| Compound | Space group | System | Functional | Remark | Result |
|---|---|---|---|---|---|
| formation of cyclo[CH2CH2CH2CH2CH2CH2CHCH]* and H* from cyclo[CH2CH2CH2CH2CH2CH2CH2CH]* on the Ir(100) facet | - | - | RPBE//rev-vdW-DF2 | not checked against measurements | reaction energy (each species adsorbed separately) -0.53 eV |
| second transition state in the aqueous oxidation of the Si-Si bond of SiH2(NH2)-SiH3 (a cluster model of silicon-rich nitride) by peracetic acid | - | 3 further explicit waters, etchant at 1 mol/L, multistep oxidation; at this point: 2 Si-O bonds form, Si-Si breaks and O-O breaks | ωB97M-V/SMD//B3LYP-D4 | - | Si-Si Wiberg bond order (bond to the leaving group) 0.69; intrinsic atomic orbital charge on the central Si 0.91 e; intrinsic atomic orbital charge on the leaving Si 0.40 e; Si-O Wiberg bond order (forming bond) 0.07 |
| GaN (gallium mononitride) | - | point defect K_Ga, charge +1, spin 3/2, about Cs symmetry, nucleus: K with 5 N at 2.36 to 3.20 Å, part of the defect, 2.36 Å from the atom with the most spin | HSE06 | a state with opposed spins is lower; the ground state is unsure | quadrupole coupling eQVzz/h of ³⁹K -3.71 MHz; field-gradient asymmetry η 0.12; net spin on the atom (in its Voronoi cell) 0.114 electrons; net s spin on the atom (in its PAW sphere) 0.007 electrons; net p spin on the atom (in its PAW sphere) 0.046 electrons; net d spin on the atom (in its PAW sphere) 0.028 electrons |
| the reaction H2* + Cl* → HCl* + H* on Al-terminated Al3Ta(110) precovered with 8.6 Cl per nm² | - | 1.4 nm² cell | harmonic transition-state theory on rev-vdW-DF2 | this method missed its lab check on clean surfaces' barriers; the surface itself rearranges; an adsorbed state may be short-lived; the layer has a lower arrangement that the search missed; may include a further rebuilding of the surface | log10 of the forward rate constant in s⁻¹ (200 °C, per site at unit coverages) -9.0; log10 of the forward rate constant in s⁻¹ (300 °C, per site at unit coverages) -5.8; log10 of the forward rate constant in s⁻¹ (400 °C, per site at unit coverages) -3.6 |
| bare tetragonal SrTiO3(001), SrO-ended | - | ordered monolayer of the phosphonic acid C6H7O3P (R-PO(OH)2 → RPO3H* + H*, R = phenyl, H* on a surface anion), 3.3 molecules per nm², 1 per cell | optB88-vdW on rev-vdW-DF2 geometries | not checked against measurements; protons moved, so the layer isn't quite the equation's product | reaction energy per molecule (from the uncoated surface and the gas, negative if favourable) -3.37 eV |
| β-trisilicon tetranitride | - | Hf_Si–v_N center, charge -2, spin 1/2, on the N site with 3 Si at a mean 1.74 Å, about Cs symmetry, nucleus: Si with 3 N at 1.80 to 1.82 Å, 2.62 Å from the atom with the most spin, mean of 2 alike | PBEsol on HSE06 geometries | - | net spin on the atom (in its Voronoi cell) 0.097 electrons |
| Re_4/SiO2(101) (α-cristobalite, 2.4 OSiMe3 nm⁻², 2.4 OH nm⁻²) | - | putative global minimum, unreacted with the surface | HSE06+D3(BJ)//r2SCAN+rVV10 | the same calculation in r2SCAN+rVV10 missed its lab check; an atom lies within the surface; may include a change of the surface itself; rests on an intact structure that is metastable against reacting with the surface | binding energy per atom against isolated adatoms (positive if bound) 2.56 eV |
| the second intermediate in the aqueous cleavage of the Si-O bond of Si(OH)3-OB(OH)3⁻ (a cluster model of borosilicate glass) by HF with HCl | - | 3 further explicit waters, etchant at 1 mol/L, its parts already together, associative path; at this point: adduct | B3LYP-D4/C-PCM | - | Si-O distance (bond to the leaving group) 1.625 Å; Si-F distance (new bond) 1.701 Å; angle between the new bond and the bond to the leaving group 95 degrees |
| O vacancy near the interface of SiO2 on the polar faces of GaN | - | 1.1 Å into the amorphous SiO2 from interface 2, the N face, (000-1), of GaN against SiO2, total charge +1, reaction: Si-H-Si → Si-Si + H on a nearby anion | HISS | one path at one site in one model; not checked against measurements | forward barrier 2.10 eV; reverse barrier 2.33 eV; reaction energy (final less initial state) -0.24 eV |
| (111) surface of CaF2 | - | reaction Ca(NMe2)* + F* → Ca vacancy + CaF(NMe2)(g) at a top Ca atom (originally bonded to 7 F), lateral cell area of 1.52 nm² | HSE06-D3(BJ)//r2SCAN+rVV10 | not checked against measurements | desorption energy of the etch product 5.99 eV |
| reaction Rh(C2H4)2(Cp)* + O* → Rh(cyclo[CCHCHCHCH])(C2H4)2* + OH* on Rh(211) precovered with 7.9 O per nm² | - | simulation cell of 1.78 nm² in the surface plane | optB88-vdW//rev-vdW-DF2 | the same calculation in rev-vdW-DF2 missed its lab check on clean surfaces' barriers; the layer rearranges into a higher form than its reference, and a lower one may exist; the clean surface's cell may differ in width | energy of the transition state less that on the clean surface, both relative to the gas 2.51 eV |
| amorphous Ga-Zn-O with Ga:Zn = 1:1 | - | O atom (bonded to 3 Ga; 3.16 Å from the defect) at an O vacancy (charge 0; the missing O was bonded to 1 Ga and 2 Zn; nearest metals Ga at 1.5 Å, Zn at 1.6 Å, Zn at 1.7 Å, Zn at 3.5 Å and Zn at 3.6 Å) | r²SCAN | not checked against measurements; a learned potential made the glass; with the core hole its sign may differ | initial-state O 1s binding-energy shift (relative to its element's mean in the defect-free film) 0.28 eV; initial-state O 1s binding-energy shift (relative to the same atom without the defect) -0.20 eV |
| adsorbate-free RuAl(110) | - | ordered monolayer of the alcohol C18H38O (R-OH → RO* + ½ H2, R = octadecyl), molecular coverage 3.19 nm⁻², 2 per periodic cell | rev-vdW-DF2 | this kind of calculation missed its lab check; r2SCAN+rVV10's magnetism here may be an artefact; such changes were mostly too negative | change in work function on coating -1.57 eV |
| Al diffusion along the Cu(111)/Ti(0001) coincidence interface | - | heterointerface cell of 4:3 surface cells at 30°, Ti lattice strained to fit by -0.6% and -0.6% | r²SCAN | this method missed its lab check; an idealized interface | activation energy including any defect formation (along [-101]) 1.53 eV; activation energy including any defect formation (along [1-21]) 1.53 eV |
| thermal atomic layer deposition of Ni on Ni(111) using Ni(iPr-dad)2 followed by HCOOH | - | doses: 10 Pa for 2 s then 100 Pa for 10 s, with 5 s purges, iPr-dad: 1,4-diisopropyl-1,4-diazabutadiene | a mean-field microkinetic model on rev-vdW-DF2 (worse than guessing on published processes) | this model missed its lab check; may miss an oxide, with no Hubbard U; the model has no sink for the precursor's carbon, so any that stays limits growth; self-limited growth, with solid C favoured | net Ni growth per cycle (300 °C) 0.18 atoms/nm² |
| zircon-type hafnium(IV) silicate | - | point defect Ni_Hf, charge -2, spin 1, about C2v symmetry, nucleus: O with 1 Si at 1.61 Å, 1 Hf at 2.06 Å and 1 Ni at 2.13 Å, 2.13 Å from the atom with the most spin, mean of 2 alike | PBEsol on HSE06 geometries | - | isotropic ¹⁷O hyperfine coupling a -18.3 MHz; axial ¹⁷O hyperfine coupling b (A∥ = a + 2b) -6.51 MHz; quadrupole coupling eQVzz/h of ¹⁷O -2.65 MHz; net spin on the atom (in its Voronoi cell) 0.069 electrons |
| gaseous Zr(NH2)2(NMe2)2 | - | name: diamidobis(dimethylamido)zirconium | binary-encounter-Bethe (BEB) theory on G0W0 levels//ωB97X-D3(BJ) | not checked against measurements | electron-impact ionization rate coefficient (Maxwellian electrons, kT = 2 eV) 1.3e-15 m³/s; electron-impact ionization rate coefficient (Maxwellian electrons, kT = 3 eV) 8.4e-15 m³/s; electron-impact ionization rate coefficient (Maxwellian electrons, kT = 5 eV) 4.6e-14 m³/s; electron-impact ionization rate coefficient (Maxwellian electrons, kT = 10 eV) 2.2e-13 m³/s |
| amorphous In-Zn-O with In:Zn = 1:5 | - | Zn atom (bonded to 4 O; 3.51 Å from the defect) at an O vacancy (charge +2; the missing O was bonded to 4 Zn; nearest metals Zn at 1.9 Å, Zn at 2.0 Å, Zn at 2.1 Å, Zn at 2.9 Å and Zn at 3.3 Å) | r²SCAN | such values missed their lab check; a learned potential made the glass | quadrupole coupling C_Q of ⁶⁷Zn 13.9 MHz; field-gradient asymmetry η 0.48 |
| MgZnSe2 | No. 115 | point defect C_Zn, alloy with ordered site occupancies | r2SCAN+rVV10 | - | Bader charge of the C atom (defect charge +2) -0.39 e; Bader charge of the C atom (defect charge +1) -0.37 e; Bader charge of the C atom (defect charge 0) -0.14 e; Bader charge of the C atom (defect charge -1) -0.69 e; Bader charge of the C atom (defect charge -2) -0.95 e |
| bulk ZnSe (F-43m) in which 1.56% of the selenium sites are occupied by phosphorus (impurity density 3.4×10²⁰ cm⁻³) | - | non-SOC calculation, ordered array of neutral impurities, host at its undoped r2SCAN lattice constants | TASK on r2SCAN geometries | not checked against measurements | shift of the valence band edge on doping (aligned at the host's cores) 0.101 eV; spectral weight kept by the valence band edge 81 %; share of the valence band edge on P 8.8 %; shift of the conduction band edge on doping (aligned at the host's cores) 0.035 eV; spectral weight kept by the conduction band edge 99 %; share of the conduction band edge on P 0.6 % |
| SiIN(C(CH3)(NCH3))(CH3) adsorbed on Co/Si-terminated CoSi2(110) | - | - | r2SCAN+rVV10//rev-vdW-DF2 | the same calculation in rev-vdW-DF2 missed its lab check | formation energy (against CH4(g), NH3(g), SiH4(g), HI(g) and H2(g)) 1.82 eV |
| reaction MoO2Br2(g) + 5 Si2Cl6(g) + 2 H2(g) → MoSi2(s) + 1/2 SiBr4(g) + 15/2 SiCl4(g) + 2 H2O(g) | - | - | ωB97M(2) with measured sublimation enthalpies and rev-vdW-DF2's formation energy of the solid | the same calculation in ωB97M-V missed its lab check | reaction enthalpy at 298 K -3.96 eV |
| gaseous SnH3(OMe) | - | name: trihydrido(methoxo)tin | binary-encounter-Bethe (BEB) theory on G0W0 levels//ωB97X-D3(BJ) | not checked against measurements | total electron-impact ionization cross section at 100 eV 9.62 Å²; total electron-impact ionization cross section at 200 eV 7.51 Å²; total electron-impact ionization cross section at 500 eV 4.35 Å²; total electron-impact ionization cross section at 1000 eV 2.62 Å² |
| HfZrO4 (hafnium zirconate) | No. 7 | Mg_Hf–v_O center, on the O sublattice with 2 Hf and 1 Zr neighbours, average bond length 2.11 Å, total magnetization 1 μB for q = -1 and 0 μB for q = -2, in a metastable structure at q = -2 | DD-r2SCAN | - | transition level above valence band (-1/-2) 5.24 eV; transition level below conduction band (-1/-2) 1.10 eV |
| the gas-phase insertion IrH(CO)4 + SiF2 → Ir(SiHF2)(CO)4 | - | - | PBE0-D3(BJ)//ωB97X-D3(BJ) | the same calculation in ωB97M-V missed its lab check on transition metals' reaction enthalpies | reaction enthalpy at 298 K -187.6 kJ/mol |
| monoclinic ZrO2 | P21/c | Cl on O's site next to Nb on Zr's site, in its lowest form at each charge | DD-r2SCAN | not checked against measurements | relaxation volume (charge +1, Fermi level at the valence band top) -1.3 Å³; relaxation volume (charge +1, Fermi level at the conduction band bottom) -1.0 Å³ |
| O(2×2)/Ru(0001) surface with hcp-site O at 1/4 ML coverage | - | C atom (bonded to 2 H and 2 C; one of 2 alike) of intact adsorbed BuPO3H2, 0.57 nm⁻² coverage | r2SCAN on r2SCAN+rVV10 geometries | - | Bader charge of C (ground state) 0.02 e; Bader charge of C (with the core hole, counting its charge) -1.07 e; adsorbate's gain of Bader electrons with the core hole (which overstates the charge transfer) 0.20; range of the initial-state C 1s shifts over the like atoms (highest less lowest) 0.29 eV |
| interstitially incorporated H close to where the Al2O3 film meets the 4H-SiC(0001) substrate | - | interface 2, 4H-SiC(000-1) (C face) against a-Al2O3, site 2.4 Å into the Al2O3, nearest neighbours 1 O for charge +1 and 2 Al for charge -1 | HSE06 | one site in one model; one charge is only metastable; the H stays a proton, with its electrons on the stack's own atoms; its depth differs with its charge; this method missed its lab check; includes rebonding | mass-weighted displacement ΔQ between the charge states (0/-1) 12.6 amu^½ Å |
| amorphous Ga-Zn-O with Ga:Zn = 5:1 | - | O atom (bonded to 3 Ga; 3.19 Å from the defect) at two interstitial H from a split H2 (charge 0; as one H on metal and a hydroxyl; the metals nearest to either H are Ga at 1.6 Å, Ga at 2.4 Å, Ga at 2.5 Å, Zn at 2.8 Å and Ga at 3.0 Å) | HSE06 on r2SCAN geometries | such values missed their lab check; a learned potential made the glass | quadrupole coupling C_Q of ¹⁷O 6.03 MHz |
| A-lanthanum sesquioxide | - | Hf_La–Sr_La center, ground-state structure at each charge state q | DD-r2SCAN | the supercell may bias an open shell's anisotropy; unreliable, as a carrier is only weakly bound; not checked against measurements | slope of the formation energy with tensile biaxial strain in the (001) plane (charge -1, Fermi level at the valence band top) 71 meV/%; slope of the formation energy with tensile strain under uniaxial stress along [100] (charge -1, Fermi level at the valence band top, minimum over orientations) 10 meV/%; slope of the formation energy with tensile strain under uniaxial stress along [100] (charge -1, Fermi level at the valence band top, maximum over orientations) 17 meV/% |
| cubic dysprosium sesquioxide | - | point defect Cr_Dy, substitutional site 8a, coordination number 6 with O ligands, mean bond length at the site 2.28 Å | HSE06 | - | distance from the Cr atom to its nearest neighbour, O (charge +2) 1.78 Å; displacement of the Cr atom from the lattice site (charge +2) 0.10 Å; distance from the Cr atom to its nearest neighbour, O (charge +1) 1.93 Å; displacement of the Cr atom from the lattice site (charge +1) 0.01 Å; distance from the Cr atom to its nearest neighbour, O (charge 0) 2.08 Å; displacement of the Cr atom from the lattice site (charge 0) 0.00 Å |
| zeta-diniobium pentoxide | - | point defect Re_Nb | r²SCAN | the spin is unsure | unpaired electrons (charge +2) 0.0; unpaired electrons (charge +1) 1; unpaired electrons (charge 0) 2; unpaired electrons (charge -1) 3; unpaired electrons (charge -2) 0.0; unpaired electrons (charge -3) 1 |